Al$_4$N$_3$P (#8) by PET-OMAD-S (machine-learned potential) -> formation energy -1.0 eV atom⁻¹
C$_6$Mo$_3$Si$_2$Ti (#156) by r²SCAN-L -> atomic volume 12 Å^3/atom